DFT results

| Formula | Space group | Theory | 450 nm reflectance [%] | 550 nm reflectance [%] | 633 nm reflectance [%] | 650 nm reflectance [%] |
|---|---|---|---|---|---|---|
| Sr₃Ag₄Sb₄ | No. 71 | r2SCAN+rVV10 | 47 | 45 | 40 | 40 |
| Ti₃MoC₄ | No. 139 | DFT-r2SCAN | 48 | 42 | 40 | 40 |
| Sc₅Pt₄Cu | No. 123 | DFT-r2SCAN | 21 | 47 | 63 | 65 |
| LaAuGe₃ | No. 107 | DFT-r2SCAN | 64 | 65 | 67 | 67 |
| Y₂Co₃Ge | No. 194 | DFT-r2SCAN | 54 | 56 | 58 | 58 |
| CaY₄Al₅ | No. 123 | DFT-r2SCAN | 59 | 61 | 60 | 61 |
| La2RuCu3Ga4 | P-4m2 | DFT-r2SCAN | 53 | 57 | 61 | 62 |
| Sr2ScAg3Sn4 | P-4m2 | DFT-r2SCAN | 41 | 47 | 53 | 53 |
| Hf₂ZrRhAu₂Al₃ | No. 38 | DFT-r2SCAN | 49 | 47 | 51 | 52 |
| CoNiZnGe | No. 216 | DFT-r2SCAN | 47 | 46 | 46 | 46 |
| ordered ScTe₀.₂Se₀.₈ | No. 71 | DFT-r2SCAN | 10 | 34 | 57 | 60 |
| MgPd₅Cu₄ | No. 123 | DFT-r2SCAN | 56 | 61 | 64 | 64 |
| Hf₃Au₄Al₂ | No. 12 | DFT-r2SCAN | 51 | 55 | 57 | 56 |
| ThB₄ (thorium tetraboride) | No. 127 | DFT-r2SCAN | 36 | 44 | 50 | 50 |
| Y₂Pd₅Zn₅ | No. 47 | DFT-r2SCAN | 44 | 57 | 65 | 66 |
| Nb5Mo4Pd | P4/mmm | DFT-r2SCAN | 56 | 60 | 66 | 66 |
| Sn2SbO6 | P42/mnm | DFT-r2SCAN | 6 | 12 | 16 | 15 |
| CaIn₂Sn₆ | No. 12 | DFT-r2SCAN | 79 | 80 | 80 | 80 |
| Mg₂Ni₃Si | No. 194 | DFT-r2SCAN | 47 | 55 | 61 | 61 |
| YNiRuSi₂ | No. 119 | DFT-r2SCAN | 39 | 48 | 59 | 58 |
| MgNi₄Si₂ | No. 140 | DFT-r2SCAN | 39 | 49 | 57 | 58 |
| SrCaCu₂Si₂ | No. 164 | DFT-r2SCAN | 63 | 67 | 63 | 62 |
| BaRhBiSb | No. 63 | r2SCAN+rVV10 | 38 | 46 | 48 | 49 |
| Ca₃Mg₄In₄ | No. 71 | DFT-r2SCAN | 65 | 68 | 63 | 62 |